DFT results

Calculations on the neutral Zn vacancy (VZn) (site 3 of 6) in rhombohedral MgZn6O7 in R3m (42-atom supercell, elemental reference states) with DFT (PBEsol) yield a defect formation enthalpy ΔH_f of 5.61 eV. With r2SCAN meta-GGA, we obtain for a neutral Ag vacancy (next to 2 Ag, 9 Al and 1 Cu) in Ag2CuAl4 in Imm2 (35-atom cell) a density of states within about 0.4 eV of the Fermi energy of 0.326 states/eV per atom. With r2SCAN meta-GGA, we obtain for orthorhombic Ag2SnSTe2 in Cmc2_1 a mean atomic volume of 30.1 Å3/atom. Calculations on HfZrTi2Fe4Ir4Ga4 in I-42m with r2SCAN meta-GGA yield an excess enthalpy over a mechanical mixture of P-4m2 HfTiFe2Ir2Ga2 and P-4m2 ZrTiFe2Ir2Ga2 of 0.151 meV atom⁻¹. Calculations on the (100) surface of NaAlI4 in I-4 (10.7 Å film) with HISS+SOC yield a theoretical bandgap energy of 5.12 eV. With r2SCAN+SOC, we obtain for the (110) surface plane of CuAu-type LiBi (11.8 Å thick layer) (remark: doubtful: it includes the strain energy of another functional's geometry) a specific surface energy of 0.31 J m⁻². With DFT (PBEsol), we obtain for the (110) surface plane of tetragonal ZnO (zinc oxide) in I4/m (5.8 Å thick layer) an electron affinity of 4.21 eV. As measured, ZnO (wurtzite, P63mc) has an electron affinity of 4.35 eV. Calculations on Ir2Pd2CoNi3Si4 in Fmm2 with r2SCAN meta-GGA yield an average distance between Co and its 8 nearest neighbours of 2.362 Å. With DD-RSH-CAM, we obtain for the neutral Sb vacancy (VSb) (9-fold site) in orthorhombic K2NaInSb2 in Cmce (supercell of 24 atoms) a total magnetic moment per cell of 1 Bohr magnetons and a maximum spin magnetic moment on a single atom of 0.105 Bohr magnetons. With PET-OMat-S (machine-learned potential), we obtain for the (100) surface of Ni4Au3 in I4/mmm (4.1 Å film) a specific surface energy of 1.49 J m⁻². With HISS+SOC, we obtain for the (010) surface plane of monoclinic Pb2Sn2HgS5 in Cm (6.2 Å thick layer) an IP of 5.33 eV. Calculations on a neutral Ti vacancy in TiRuSi in Pnma (24-atom cell) with DFT (PBEsol) (remark: doubtful: the average over energy may be far from the value at the Fermi level itself, and can even change the other way) yield a density of states within about 0.4 eV of the Fermi energy of 0.687 states/eV per atom. Calculations on the (100) surface plane of orthorhombic MnFe7 in Cmmm (6.9 Å thick layer) with HSE12s yield a theoretical bandgap energy of 0.00 eV. Calculations on I incorporated on the S sublattice (IS) in a sheet of ZrS2 (zirconium disulfide) (1 of 24 replaced) with DFT (PBEsol) (remark: doubtful) yield a work function φ of 5.07 eV. Calculations on the neutral Ti vacancy (VTi) (site 2 of 2) in monoclinic WTi3O8 in C2/m (supercell of 36 atoms) with r2SCAN meta-GGA yield a mean outward relaxation of the nearest neighbours around the defect of 0.144 Å and a largest atomic shift in the host crystal of 0.210 Å. With HSE06 hybrid DFT, we obtain for orthorhombic La3Pd4Ga4 in Immm a density of states within about 0.4 eV of the Fermi energy of 0.594 states/eV per atom. With HSE06 hybrid DFT, we obtain for the (100) surface plane of tetragonal BaFe2Se4 in I4/m (3.8 Å thick layer) a net spin moment of 0.86 Bohr magnetons per atom. With DFT-LDA, we obtain for a sheet of FeCuO in P4/nmm (2 layers) (remark: not the ground state) a work function φ of 4.94 eV. Calculations on As incorporated on the Ge sublattice (AsGe) in hexagonal Co6SiGe2 in P-62m (1 of 6 replaced) with MS-PBEl (remark: doubtful: the cells may be in different spin or electronic states, so their differences needn't come from the stated change) yield a density of states within about 0.4 eV of the Fermi energy of 0.652 states/eV per atom, an electron spin polarization in an energy window around E_F of -54.71 %, a total magnetic moment per cell of 19.94 Bohr magnetons and a maximum spin magnetic moment on a single atom of 1.367 Bohr magnetons. Calculations on vanadium incorporated on the Hf sublattice in cubic HfFe4Al in F-43m (1 of 4 replaced) with r2SCAN meta-GGA (remark: doubtful) yield a density of states within about 0.4 eV of the Fermi energy of 0.649 states/eV per atom, an electron spin polarization in an energy window around E_F of -12.47 %, a total magnetic moment per cell of 29.23 Bohr magnetons and a maximum spin magnetic moment on a single atom of 2.371 Bohr magnetons. With DFT (PBEsol), we obtain for Ag incorporated on the Ni sublattice (AgNi) in hexagonal BaNiO3 (barium nickelate) in P6_3mc (1 of 6 replaced) a cell length a of 5.600 Å, a c-axis lattice parameter of 4.910 Å, a ⟨d_NN⟩ (dopant site, 6-fold coordination) of 2.078 Å and a relative change in volume per atom of 2.920 %. Calculations on monoclinic YSc2In3N6 in Cm with r2SCAN meta-GGA yield an E_f of -1.01 eV atom⁻¹. Calculations on NaMn3O6 in C2/m with DFT (PBEsol) yield a maximum spin magnetic moment on a single atom of 2.325 Bohr magnetons. With vdW-DF2, we obtain for the (110) surface plane of tetragonal FeNiZn2 in P4/mmm (7.4 Å thick layer) a net spin moment of 0.55 Bohr magnetons per atom. With r2SCAN meta-GGA, we obtain for the neutral Te vacancy (VTe) (6-fold site) in rhombohedral ScAgTe2 in R3m (28-atom supercell, elemental reference states) a defect formation enthalpy ΔH_f of 2.09 eV. With DFT (PBEsol), we obtain for the (100) surface plane of tetragonal MnFeSn4 in I422 (6.5 Å thick layer) a net spin moment of 0.66 Bohr magnetons per atom. Calculations on Li incorporated on the Ga sublattice (LiGa) (site 1 of 3) in orthorhombic Sc4Ga3Ge in Pmm2 (1 of 12 replaced) with HSE06 hybrid DFT yield a density of states within about 0.4 eV of the Fermi energy of 0.586 states/eV per atom. Calculations on neutral Zr on the Mo site (ZrMo) in cubic Laves phase ZrMo2 (supercell of 24 atoms) with MS-PBEl yield a density of states within about 0.4 eV of the Fermi energy of 0.678 states/eV per atom. With DFT (PBEsol), we obtain for a thin (11-20)-oriented layer of Zr3O (about 11 Å thick, with titanium in place of the outermost zirconium) a ⟨d_NN⟩ of 2.182 Å, a separation of the outermost nuclei along the surface normal of 9.412 Å and a nearest-neighbour separation between a substitutional atom and the host film of 2.022 Å. Calculations on monoclinic Ba2SiSe5 in Cm with DFT (PBEsol) yield a mean nearest-neighbour (NN) separation for selenium of 2.311 Å. With r2SCAN+D3(BJ), we obtain for Si incorporated on the Ga sublattice (SiGa) in alpha-gallium oxide in R-3c (1 of 16 replaced) a theoretical largest energy gap near the Fermi level of 3.261 eV and a theoretical energy of the lowest unoccupied state relative to the highest occupied state of 0.000 eV. Measurements on undoped Ga2O3 (α, corundum, R-3c) find a band gap of 5.1 eV. Calculations on the (001) surface of CoNi2 in I41/amd (10.3 Å film) with r2SCAN meta-GGA yield a net spin moment of 1.15 Bohr magnetons per atom.